Computed values

## the reaction Mo(CH2CHCH2)Cp(CO)2* + H* → MoCp(CO)2* + CH3CHCH2* on Mo(321) precovered with 10.8 H per nm², 1.67 nm² cell
optB88-vdW//rev-vdW-DF2 results
remark: the same calculation in rev-vdW-DF2 missed its lab check on clean surfaces' barriers; an adsorbate's ring lies on the surface, and has nearly left its metal; the barrier may be too low, as DFT didn't follow the whole path
reaction barrier referenced to the separately adsorbed reactants: 0.53 eV

## diamond cubic elemental silicon (Fd3̄m), substitutional Ge adjacent to the Si self-interstitial (Ge_Si–Siᵢ), net spin 1 μB at charge +1 and 0 μB at charge 0, in a metastable form at charge +1
DD-r2SCAN results
remark: it has rearranged away from the named sites; one charge is never the lowest (negative U)
E(1+/0) - E_VBM: 0.33 eV
donor ionization energy (1+/0): 0.81 eV

## Ca-substituted ZnO in the rocksalt structure (Ca cation-site fraction 41.7%), stress-free, one quasi-random Zn28Ca20O48 cell
r2SCAN+rVV10 results
average Bader charge of Zn: 1.28 e
average Bader charge of Ca: 1.52 e
average Bader charge of O: -1.38 e

## thermal ALD recipe for Ni₂Al₃ on aluminum-terminated Ni₂Al₃(101̄1) with Ni(iPr-amd)2 dosed before Al(CH₃)₃, doses: 10 Pa for 2 s then 100 Pa for 10 s, with 5 s purges, iPr-amd: N,N'-diisopropylacetamidinate
a mean-field microkinetic model on r2SCAN+rVV10//rev-vdW-DF2 (worse than guessing on published processes) results
remark: this model missed its lab check; the precursor already loosens a ligand as it lands; the model has no sink for the precursor's carbon, so any that stays limits growth; saturation is unsure, as dense layers rebuild the surface; no growth of Ni2Al3, with solid C favoured; that may be false, as this functional puts deposition too far uphill; the co-reactant alone keeps depositing its own metal
net areal density of Al atoms added per cycle at 300 °C: 0.77 atoms/nm²
net areal density of Ni atoms added per cycle at 300 °C: 0.00 atoms/nm²

## W₂C (tungsten hemicarbide) (P3̄1m), C-site Sn (Sn_C), the lowest of the inequivalent sites
optB86b-vdW on r2SCAN geometries results
remark: not checked against measurements
heat of solution of tin (references: bulk Sn, diamond-phase carbon): 7.28 eV

## reaction SiH3N(CH3)2* → N(CH3)2* + SiH3* on Si-terminated MnP-type RhSi(011) (axes b < a < c) precovered with 3.8 PF3 per nm², 1.58 nm² cell
harmonic transition-state theory on rev-vdW-DF2 results
remark: this method missed its lab check on clean surfaces' barriers; the layer rearranges into a higher form than its reference, and a lower one may exist; an adsorbed state may be short-lived; it may split as it lands; the barrier may be far too high, as the path may not begin at the reactant's lowest pose; only an estimate, as no saddle converged; may be too fast, as any rise to the separated fragments isn't counted
log10 of the rate constant of the forward reaction in s⁻¹ at 200 °C: 9.0
log10 of the rate constant of the forward reaction in s⁻¹ at 300 °C: 9.7
log10 of the rate constant of the forward reaction in s⁻¹ at 400 °C: 10.2

## ferroelectric LiTaO3 (R3c), interstitial C
DD-RSH-CAM results
remark: a lower state may be missing; a charge may not be stable; this method missed its lab check on levels
luminescence band width at 300 K for capture of a hole by the defect with charge -1: 0.85 eV

## gaseous In(OH)3
ωB97X-D3(BJ) results
electric dipole magnitude: 0.01 D

## BiSbTe₃ (P2/m), Sb-site Y (Y_Sb), an ordered alloy
HSE06 results
shortest Y–Te bond length, q = 0: 3.08 Å
off-centre displacement of the Y atom at charge 0: 0.12 Å

## a bilayer of HfSSe (S-Hf-Se from the bottom) on HfSe2 in AbC BaC stacking, sites lettered from the bottom, anions in capitals, strained to a common lattice
optB86b-vdW results
remark: not checked against measurements; sensitive to the choice of valence shells
ΔE vs. AbC AcB stacking: -1.26 meV per unit cell
vertical distance between the nearest atomic planes of adjacent layers: 3.080 Å

## pristine (110) facet of Cu, ordered monolayer of the carboxylic acid C11H5F17O2 (R-COOH → RCOO* + ½ H2, R = 1H,1H,2H,2H-perfluorodecyl), 2.79 molecules per nm², 1 per cell
rev-vdW-DF2 results
remark: this kind of calculation missed its lab check; such tilts were far too large
inclination of the molecular tails to the surface normal: 49 deg

## Al(C₂H₅)Cl₂* → Al(C₂H₅)Cl* + Cl* on the Al-terminated NiAl(100) surface
harmonic transition-state theory on RPBE//rev-vdW-DF2 results
log10 of the rate constant of the forward reaction in s⁻¹ at 200 °C: 10.8
log10 of the rate constant of the forward reaction in s⁻¹ at 300 °C: 11.2
log10 of the rate constant of the forward reaction in s⁻¹ at 400 °C: 11.5
base-10 logarithm of the per-site reverse rate constant in s⁻¹ at 300 °C and unit coverages: 10.5
log10 of the reactive uptake coefficient per gas-surface collision at T = 300 °C: 0.0

## anatase TiO₂ supercell of 16 formula units with 1 Ti replaced by In and 1 Li added interstitially, lowest arrangement found, stress-free, space group Pm, the ideal anatase cell's axes a ≤ b, single domain at 0 K and fixed strain
r2SCAN+rVV10 with PBEsol's Born charges and ε∞ results
remark: this method missed its lab check; functionals give different space groups; the cell is polar, so this may be a frozen ferroelectric's response
b-axis large-signal dielectric constant κ for a ±1 MV/cm field swing: 81.6
induced polarisation along the b axis at 1 MV/cm: 7.14 μC/cm²
charged energy density for a b-axis field of 1 MV/cm: 2.91 J/cm³

## HfZrO4 (Pc), C on O's site next to C on O's site, polar orthorhombic phase, Hf and Zr in alternate (001) planes, charge +1, spin 1/2, on the O site with 2 Hf and 2 Zr at a mean 2.19 Å and the O site with 2 Hf and 2 Zr at a mean 2.19 Å, about C1 symmetry, nucleus: Hf with 7 O at 2.05 to 2.26 Å, 4.72 Å from the atom with the most spin
PBEsol on HSE06 geometries results
remark: hardly checked against measurements for such a metal; this charge is never the stable one; the isotropic part lacks core polarization
¹⁷⁷Hf isotropic hyperfine parameter a_iso: 11.8 MHz
dipolar ¹⁷⁷Hf hyperfine coupling constant T (A∥ = a_iso + 2T): 0.84 MHz

## the aqueous reaction NH2OH + SiH2(OH)(SiH3) → SiH2(OH)(ONH2) + SiH4, undissociated molecules at 1 mol/L in pure water, no explicit solvent
DLPNO-CCSD(T)/CBS//B3LYP-D4 plus ωB97M-V/SMD solvation results
remark: checked against only a few measurements
free-energy change ΔG from reactants to products at 25 °C: -104.2 kJ mol⁻¹

## layered hexagonal (flat-constrained) AlN anion-doped with O on 6.25% of anion sites and charge-compensated by vacancies on 2.08% of cation sites, clamped to the wurtzite phase's (0001) plane at -3% biaxial strain, Al47N45O3 cell
r2SCAN+rVV10 results
remark: not checked against measurements
a: 3.011 Å
cell parameter c: 4.580 Å